{"formula": "amorphous InGaZnO4 quenched at 270 K/ps", "case": "O atom (bonded to 1 In and 2 Zn; 3.46 Å from the defect) at an O vacancy (charge 0; the missing O was bonded to 1 In, 1 Ga and 2 Zn; nearest metals Ga at 1.7 Å, In at 1.8 Å, Zn at 2.5 Å, Zn at 2.6 Å and Ga at 3.4 Å)", "xc": "r²SCAN", "remark": "such values missed their lab check; a learned potential made the glass", "¹⁷O quadrupole coupling constant (C_Q) [MHz]": 4.81, "quadrupolar asymmetry parameter ηQ": 0.47}